Computed values

CsPt2S3 in R-3m was studied in an optimally tuned hybrid (PBE-based), where its tuned short-range exact-exchange admixture equals 22.4 % and its Wannier spread Ω of the orbital used for tuning equals 1.78 Å².
In experiments on V3B2 (P4/mbm), the resistivity is 19 μΩ cm. Within DFT (PBEsol), V3B2 in P4/mbm is found to have an electrical resistivity at 300 K of 9 μΩ·cm.
alpha-Ga2O3 (gap: G0W0, wavelength: 193, thickness: 500) was studied in r2SCAN meta-GGA, where its calculated Kane energy EP of the lowest direct interband transition equals 4.58 eV.
stillwellite-type BaBPO5 was studied in r2SCAN+rVV10, where its ΔHf equals -3.0 eV/atom.
The (201) surface of Y3Pt4Ge6 in P21/m was studied in r2SCAN meta-GGA, where its work function equals 3.7 eV.
Cd2ZnTe2S in Cmc2_1 was studied in derived from AMSET without the carriers' screening of phonons (r2SCAN's bands fitted to HSE06's, with spin-orbit coupling), and from the phonons' Boltzmann equation (r2SCAN+rVV10), where its maximum n-type thermoelectric figure of merit at 600 K (κL scaled from 300 K) equals 0.161.
Li4Co3Sn3Nb2O16 in Cm was studied in r2SCAN+U, where its ΔHf equals -2.1 eV/atom.
CsCl-type LiHg in Pm-3m was studied in r2SCAN meta-GGA, where its shear modulus equals 19 GPa and its tensile modulus equals 48 GPa.
BaSe3 in P-42_1m was studied in a calculation of effective masses (r2SCAN on HSE06's structure, without spin-orbit coupling), where its energy separation between the highest and second-highest valence bands at the VBM k-point equals 0.00 eV.
chalcopyrite CuAlTe2 was studied in r2SCAN+rVV10 with the gap of HSE06, with independent particles, where its extinction coefficient k of the film at 193 nm equals 2.65 and its film n at 193 nm equals 2.18.
ZrOTe in P4/nmm was studied in r2SCAN+rVV10, where its volumetric mass density equals 6.50 g cm⁻³, its E_hull (compound itself excluded from the hull) equals 24 meV per atom and its atomization energy per atom equals 6.16 eV/atom.
Within r2SCAN meta-GGA, NdSeF in P4/nmm is found to have a ΔHf of -3.2 eV/atom.
Within r2SCAN meta-GGA, Rh4ZnSi2 in I4/mmm is found to have a bulk modulus of 226 GPa.
The (102) surface of Cu2ZnGeTe4 in I-42m was studied in r2SCAN meta-GGA, where its surface energy γ equals 0.4 J/m^2.
The (11-1) surface of Ni3Sn4 in C2/m (no spin) was studied in r2SCAN meta-GGA, where its surface energy γ equals 1.1 J/m^2.
As measured, GeS (orthorhombic, Pnma) has a band gap of 1.65 eV (direct). Within HSE06 hybrid DFT, GeS in Cmcm is found to have a calculated VBM–CBM gap of 0.6 eV.
FeB4 in Pnnm was studied in r2SCAN meta-GGA (remark: the magnetic order is undecided), where its magnetization M equals 0.0 μB per atom.
La2Pt8As in Amm2 was studied in r2SCAN meta-GGA, where its shear modulus equals 59 GPa and its tensile modulus equals 158 GPa.
Within r2SCAN, averaged at 300 K, over all directions, Lu2Zr2O7 in C2/m is found to have an average hole effective mass of 3.06 m_0.
Within r2SCAN+U, NaCo2(SeO4)2(OH)·H2O in Cm (remark: without LO-TO splitting) is found to have an ω_max(Γ) of 3581 cm-1.
Within HSE06, on the structure from r2SCAN+U, of the electrons alone, at long wavelengths, CaHoV2O6 in P21 is found to have an optical refractive index of 2.338 and a linear birefringence of 0.121.
low-temperature Li3AsO4 was studied in r2SCANh, where its low-frequency dielectric constant equals 5.
Within the Boltzmann equation for a metal (on r2SCAN's electron-phonon coupling, with PBEsol's spin-orbit correction), Y3HfN4 in C2/m (spin-orbit: if heavy) is found to have a ρph(300 K) of 15.90 μΩ·cm, a r2SCAN electron-phonon resistivity at 300 K in the lowest-resistivity direction, including any SOC correction of 15.59 μΩ·cm, a maximum-to-minimum directional resistivity ratio from r2SCAN with any spin-orbit coupling correction of 1.04, a conduction-electron mean free path at 300 K calculated with r2SCAN plus any correction for spin-orbit interaction of 13.0 nm, a τ_Drude (300 K, r2SCAN, SOC-corrected where applicable) of 14.3 fs and a r2SCAN resistivity of a square wire of width 8 nm at 300 K, including any spin-orbit correction of 37.3 μΩ·cm.
Within HSEsol, ordered InSb0.5As0.5 in P-4m2 is found to have a magnetization M of 0.0 μB per atom.